r²SCAN+rVV10 run on RuSF2 (space group C2/m, No. 12) finished: volume = 15.0 Å³/atom
r²SCAN+rVV10 run on HgNdCsTe3 (space group Cmcm, No. 63) finished: volume = 37.9 Å³/atom